DFT results

According to TPSS, trigonal Cd1 Cl2 H2 O2 Sr1 (space group P3m1, trigonal) has an effective mass of electrons of 0.47 m_e. At the r2SCAN meta-GGA level, trigonal C6 Pb1 Si5 (space group P31m, trigonal) (remark: doubtful) shows an effective mass of electrons of 0.79 m_e. According to DFT (PBEsol), rhombohedral Cd1 Ge1 In2 O6 (space group R-3, rhombohedral) has an effective mass of electrons of 0.16 m_e. At the r2SCAN meta-GGA level, monoclinic Hg1 Mg1 Se1 Te1 (space group Cm, monoclinic) shows an effective mass of electrons of 0.12 m_e. At the r2SCAN meta-GGA level, monoclinic Li2 Sc1 Se4 Y1 (space group P2/m, monoclinic) (remark: doubtful) shows an effective mass of electrons of 0.56 m_e. At the r2SCAN meta-GGA level, orthorhombic Ge1 N4 Pb1 Si1 (space group Imma, orthorhombic) shows an effective mass of electrons of 0.28 m_e. At the DFT (PBEsol) level, monoclinic Al5 As3 P2 (space group Cm, monoclinic) (remark: doubtful) shows an effective mass of electrons of 0.31 m_e. According to DFT (PBEsol), monoclinic Cr1 O6 Pb2 Sb1 (space group C2/m, monoclinic) (remark: doubtful: the gap is so narrow that the bands may be inverted) has an effective mass of electrons of 1.79 m_e. According to DFT (PBEsol), K3BrCl2F6 (space group C2/m) has an effective mass of electrons of 1.32 m_e. According to r2SCAN meta-GGA, monoclinic Al1 In1 P1 Sb1 (space group Cm, monoclinic) (remark: doubtful) has an effective mass of electrons of 0.15 m_e. At the DFT-LDA level, monoclinic Bi1 P3 S6 (space group P21/m, monoclinic) shows an effective mass of electrons of 0.37 m_e. At the r²SCAN+D4 level, rhombohedral Ca2 O6 Sr1 Te1 (space group R-3, rhombohedral) shows an effective mass of electrons of 0.50 m_e. According to r2SCAN meta-GGA, orthorhombic O6 Pb2 Sc1 Ta1 (space group Amm2, orthorhombic) (remark: doubtful: two programs disagree under PBEsol) has an effective mass of electrons of 0.36 m_e. According to vdW-DF2, trigonal Al1 In1 Mo2 O8 (space group P-3m1, trigonal) (remark: doubtful) has an effective mass of electrons of 2.57 m_e. According to DFT (PBEsol), tetragonal Ag2 Ga1 S4 Y1 (space group I-4, tetragonal) has an effective mass of electrons of 0.29 m_e. At the AM05 level, orthorhombic C8 Ca3 Mg1 (space group Immm, orthorhombic) shows an effective mass of electrons of 0.49 m_e. According to r²SCAN+rVV10, trigonal As4 Mg5 Sr1 (space group P-3m1, trigonal) has an effective mass of electrons of 0.40 m_e. According to r2SCAN meta-GGA, trigonal Cs1 I3 Rb2 (space group P-3m1, trigonal) has an effective mass of electrons of 0.35 m_e. According to r2SCAN meta-GGA, monoclinic Li2 S1 Sc2 Te3 (space group C2, monoclinic) has an effective mass of electrons of 1.14 m_e. At the r²SCAN+D3(BJ)+SOC level, BaHgSe2 (space group Amm2) shows an effective mass of electrons of 0.42 m_e. According to OFR2, rhombohedral As1 Ga4 In1 P4 (space group R3m, rhombohedral) has an effective mass of electrons of 0.10 m_e. According to DFT (PBEsol), Y4SeS5 (space group Cm) has an effective mass of electrons of 0.40 m_e. At the r2SCAN meta-GGA level, monoclinic Mg1 S1 Se2 Te1 Zn3 (space group Pm, monoclinic) shows an effective mass of electrons of 0.18 m_e. At the TASK level, trigonal Cd5 Hg1 Se3 Te3 (space group P3m1, trigonal) shows an effective mass of electrons of 0.12 m_e. At the DFT (PBEsol) level, triclinic Li1 Na3 O6 Sn2 (space group P1, triclinic) shows an effective mass of electrons of 0.39 m_e. At the DFT (PBEsol) level, Mg6ZrTe8 (space group Fm-3m) (remark: doubtful: the gap is so narrow that the bands may be inverted) shows an effective mass of electrons of 0.21 m_e. At the mBJ level, Zn3SeTe2 (space group P3m1) shows an effective mass of electrons of 0.20 m_e. According to DFT-LDA, tetragonal C5 Si3 Ti2 (space group I-4m2, tetragonal) (remark: doubtful: the gap is so narrow that the bands may be inverted) has an effective mass of electrons of 0.40 m_e. At the DFT (PBEsol) level, triclinic Cu1 Hf1 Hg1 Na1 S1 Se3 (space group P1, triclinic) shows an effective mass of electrons of 0.49 m_e. According to DFT-LDA, orthorhombic Mg1 O4 Sn3 (space group Amm2, orthorhombic) has an effective mass of electrons of 0.32 m_e. At the DFT (PBEsol) level, SnTiO3 (space group P21/m) shows an effective mass of electrons of 3.64 m_e. At the MS1 level, tetragonal Hg2 Mg2 Se3 Te1 (space group P-4m2, tetragonal) shows an effective mass of electrons of 0.08 m_e.